First-principles data

r²SCAN gives ZrSc2Ag2O6 in C2/m, #12 a volumetric mass density of 4.88 g cm⁻³ and an atomisation energy per atom of 6.05 eV/atom.